- bare W(110) surface, reaction Hf(MeCp)2Me(OMe) → Hf(MeCp)2(OMe)* + Me* (Hf(MeCp)2Me(OMe) = methoxo(methyl)bis(methylcyclopentadienyl)hafnium) at a full inhibitor layer of ethanol (bound by EtOH → C2H5O* + ½ H2; 6.7 per nm²), less one molecule per cell,, A = 1.48 nm² per cell: r2SCAN+rVV10 (remark: an unconfirmed saddle; the reference layer relaxed to a lower form) QTAIM charge of the reacting W atom at the transition state 0.34 e, QTAIM charge of the reacting Hf atom at the transition state 2.06 e, QTAIM charge of the reacting C atom at the transition state -0.44 e
- gas-phase reaction ScCp2(NCO) → ScCp2 + NCO: a collision-limit estimate on ωB97M(2)//PBE0-D3(BJ) (remark: not checked against measurements) log₁₀ of the upper-bound high-pressure-limit rate coefficient in s⁻¹ at 200 °C -36.5, log₁₀ of the upper-bound high-pressure-limit rate coefficient in s⁻¹ at 300 °C -26.9, log₁₀ of the upper-bound high-pressure-limit rate coefficient in s⁻¹ at 400 °C -20.1
- InGaZnO4 in the amorphous phase, O atom (bonded to 2 Ga and 1 Zn; 2.68 Å from the defect) at an O vacancy holding two H (charge 0; as two H on metals; the missing O was bonded to 2 In, 1 Ga and 1 Zn; nearest metals In at 2.1 Å, Zn at 2.2 Å, Ga at 2.3 Å, In at 2.6 Å and Zn at 3.0 Å): r2SCAN (remark: such values missed their lab check; a learned potential made the glass) C_Q(¹⁷O) 5.64 MHz, quadrupolar asymmetry 0.19
- Sr3Hg2 intermetallic in P4/mbm, structure optimized with r2SCAN: PBEsol + Boltzmann transport with a constant relaxation time (remark: the same calculation in r2SCAN missed its lab check on Hall coefficients for a constant mean free path; a lower, magnetic state may exist; the mean Hall coefficient's sign depends on the scattering that is assumed) weak-field ordinary Hall coefficient at 295 K with the magnetic field along the a axis 1.76 ×10⁻¹⁰ m³/C, ordinary Hall coefficient R0 in the low-field limit (T = 295 K, H ∥ c, negative for electrons) 3.79 ×10⁻¹⁰ m³/C, ordinary Hall coefficient R0 in the weak-field limit at 295 K, averaged over directions (negative for electron-like carriers) 2.44 ×10⁻¹⁰ m³/C
- H2S adsorbed on Ge(110), with one H on each top Ge atom, coverage 0.74 per nm², intact: rev-vdW-DF2//r2SCAN+rVV10 (remark: not checked against measurements) adsorption energy E_ads (negative = exothermic) -0.15 eV
- methylated a-SiO2 representing SiOCH, with surface densities of 2.8 nm⁻² for Si-CH3 and 1.4 nm⁻² for OH, reaction [C2H3O2]* + Ru(EtCp)(NC4H4) → EtCp* + [C2H3O2]Ru(NC4H4) (Ru(EtCp)(NC4H4) = (ethylcyclopentadienyl)(pyrrolyl)ruthenium) at a full inhibitor layer of acetic acid (bound by AcOH + OH* → C2H3O2* + H2O; 0.7 per nm²), at a gas pressure of 10 Pa, in a 1.45 nm² simulation cell: transition-state theory on optB88-vdW//r2SCAN+rVV10 (remark: not checked against measurements; a higher saddle may lie on the way; from a constrained structure, not a true saddle; one patch of a glass that a learned potential made; the by-product is still bonded; the constraint may raise the top; the slab may have a lower form; with estimated vibrations) log10(net TOF / s⁻¹) at 150 °C, without competing reactions -36.5, log10(net TOF / s⁻¹) at 250 °C, without competing reactions -29.9, log10(net TOF / s⁻¹) at 350 °C, without competing reactions -25.5
- β-Si3N4 in P63/m, vanadium (V, which isn't a vacancy) on Si's site, net spin 1 μB at charge 0 and 2 μB at charge -1: HSE06 (remark: such values missed their lab check) full width at half maximum of the emission band at 0 K for electron capture at charge 0 0.61 eV, emission bandwidth at 0 K for hole capture by a center of charge -1 0.60 eV
- polar orthorhombic (space group No. 29) ZrO2 with La on 6.25% of cation sites, compensating V_O on 1.56% and uncompensated V_O on 3.12% of O sites, fully relaxed Zr30La2O61 supercell, one special quasi-random structure: r2SCAN+rVV10 (remark: the gap is narrow, which makes responses unsure) effective polar phonon frequency 296 cm⁻¹
- Cu9Al4 intermetallic in P-43m: optB88-vdW//rev-vdW-DF2 E_f -0.20 eV atom⁻¹; vs lab value: formation enthalpy = -294 kJ/mol (298 K)
- bare Pt(111) surface, reaction Ru(tmm)(CO)3 → C7H5O3Ru* + H* (by C-H scission; Ru(tmm)(CO)3 = tricarbonyl(trimethylenemethane)ruthenium) at a full inhibitor layer of ethanol (bound by EtOH → C2H5O* + ½ H2; 4.2 per nm²), at a gas pressure of 10 Pa, in a 1.67 nm² simulation cell: transition-state theory on optB88-vdW//r2SCAN+rVV10 (remark: not checked against measurements; assumes that the H is carried off; the reference layer relaxed to a lower form; with estimated vibrations) log10(net TOF / s⁻¹) at 150 °C, without competing reactions -18.5, log10(net TOF / s⁻¹) at 250 °C, without competing reactions -15.3, log10(net TOF / s⁻¹) at 350 °C, without competing reactions -13.2
- amorphous hydrogenated silicon carbide (a-SiC:H) containing 42 at.% hydrogen (Si40C44H60 model), reaction Si-H + H2O → Si-OH + H2 of one molecule with one Si-H bond, cleavage of one 1.49 Å bond chosen for a low-lying product, between an attacked Si bonded to 1 H and 3 C and a leaving H bonded to 1 Si: PBE0-D3(BJ) on r2SCAN+rVV10 geometries (remark: the same calculation in r2SCAN+rVV10 missed its lab check on reaction energies; the glass is a bond-switching model) final-state energy relative to the free reactant molecule and pristine glass (by-product in the gas phase, negative if exoergic) -0.90 eV
- Al/P co-substituted rutile TiO2 (1 Al and 1 P per 8 f.u., each replacing one Ti), energetically most favorable arrangement found, stress-free (P1), referred to the ideal rutile cell with a ≤ b: PBEsol (remark: the same calculation in PBEsol on the r2SCAN+rVV10 structure missed its lab check) aa component of the electronic dielectric tensor 5.40, optical dielectric constant along the b axis 5.66, optical dielectric constant along the c axis 6.68
- bond scission of adsorbed Rh(CH2CHCHCH2) that gives Rh(CH2CHCCH2)* and H* on rhodium (111): RPBE//rev-vdW-DF2 (remark: this method puts whole depositions too far uphill) reaction energy relative to isolated adsorbed species, without coadsorbate interactions 0.24 eV
- gas-phase ion-pair formation e⁻ + GaMe2(PH3) → GaMe(PH3)⁺ + CH3⁻ + e⁻: B2GP-PLYP-D3(BJ)//ωB97X-D3(BJ) (remark: not checked against measurements) thermochemical threshold at 0 K 8.46 eV
- Cl/Si(100) at a coverage of 3.4 nm⁻² (substrate initially bare with p(2×2) buckled dimers), recoil ejection of SiCl from the surface, 9.252 eV center-of-mass recoil of SiCl along the outward normal, with its Si atom 1.94 Å below the highest atom and 3 Si-Si bonds to the substrate, cell area 1.18 nm², T = 0 K, one trajectory: r2SCAN molecular dynamics normal kinetic energy of SiCl at 9.83 fs 8.29 eV, normal kinetic energy of SiCl at 20.48 fs 6.22 eV, normal kinetic energy of SiCl at 34.36 fs 3.91 eV, normal kinetic energy of SiCl at 51.15 fs 2.70 eV, normal kinetic energy of SiCl at 69.59 fs 1.85 eV, normal kinetic energy of SiCl at 93.03 fs 1.14 eV
- isolated P⁰–Ti⁰ atom pair, head-on impact, CM-frame energies, lowest electronic state obtained: scalar-relativistic LDA (remark: not checked against measurements) minimum approach distance at an energy of 1 eV 1.561 Å, minimum approach distance at an energy of 3 eV 1.506 Å, minimum approach distance at an energy of 10 eV 1.367 Å, minimum approach distance at an energy of 30 eV 1.159 Å, minimum approach distance at an energy of 100 eV 0.919 Å, minimum approach distance at an energy of 300 eV 0.684 Å
- reaction Al(N(CH3)2)(Me-amd)* → Al(Me-amd)* + N(CH3)2* on Al-terminated RuAl(100), Me-amd: N,N'-dimethylacetamidinate: optB88-vdW//rev-vdW-DF2 (remark: the same calculation in rev-vdW-DF2 missed its lab check) ETS − EIS, with the adsorbed reactant as initial state 0.95 eV
- InP (indium phosphide), W incorporated on the In sublattice, charge state +1, 2 unpaired electrons, free-carrier scattering neglected, defect concentration 1 × 10²⁰ cm⁻³, T = 300 K, RTA: PBEsol (partly with r2SCAN force constants) + T-matrix and Boltzmann transport (remark: the same calculation in r2SCAN missed its lab check on dopants that give free carriers; the defect's scattering is probably a little low; leaves out scattering by the defect's spin or reorientation) phonon frequency at 50% cumulative lattice thermal conductivity 1.2 THz, phonon mean free path at 50% cumulative thermal conductivity 430 nm
- hydroxylated monoclinic HfO2(001), with 7.6 bridging OH per nm², after replacing 7.6 OH per nm² by F, 1.05 nm² cell: HSE06//r2SCAN+rVV10 VBM position of the slab on the absolute vacuum scale -8.71 eV, lowest unoccupied state of the slab, referenced to the vacuum level -2.73 eV
- Mo(NH2)(PF3)* dissociation to Mo(NH)(PF3)* and H* on the Mo/N termination of β-Mo2N(001): r2SCAN+rVV10//rev-vdW-DF2 (remark: the same calculation in rev-vdW-DF2 missed its lab check) ETS − EIS, with the adsorbed reactant as initial state 1.15 eV
- wurtzite BeO, 180° domain wall, (31-40) wall plane, IDB* with kinks 3.5 u.c. apart, migration step = shift of the existing kinks, -2% biaxial strain ⊥ c: r2SCAN+rVV10 (remark: not checked against measurements) DW energy 276.4 mJ/m², Peierls energy barrier for one-step translation of the whole domain wall 162.5 mJ/m², electric field at which the barrier to whole-wall motion vanishes at 0 K 36 MV/cm, polarization change from one side of the DW to the other 261.2 μC/cm2
- P on the Si site at the (011) twin boundary in MnP-type NiSi, segregant areal density 1.51 nm^-2: LAK + Landauer transport (remark: the same calculation in r2SCAN missed its lab check on pure metals' clean boundaries; may not be converged) impurity-induced excess boundary resistance (resistance × area) -0.040 fΩ m², specific resistance 1.84 fΩ m², average reflection probability R 50.8 %, Landauer G/A 0.2755 ×10¹⁵ S/m²
- the aqueous oxidation of the Si-Si bond of SiH(SiH3)2-SiH3 (a cluster model of silicon) by H2O2, 3 further explicit waters, etchant at 1 mol/L, multistep oxidation: B3LYP-D4/C-PCM (remark: this method missed its lab check) free energy rise between the two structures that determine the ωB97M-V barrier (25 °C) 130.1 kJ mol⁻¹
- gas-phase DI channel e⁻ + BaF2 → 2e⁻ + BaF⁺ + F: ωB97M-V//ωB97X-D3(BJ) (remark: not checked against measurements) thermochemical threshold at 0 K 10.75 eV